First-principles data

According to HSE06 at r2SCAN's lattice, a defect pair of a substitutional oxygen impurity at the nitrogen site and a substitutional zirconium impurity at the aluminum site in wurtzite aluminium nitride (Cs-symmetric defect, net charge -1) has a mean O–Al distance (defect O to 2 Al neighbours) of 1.780 Å.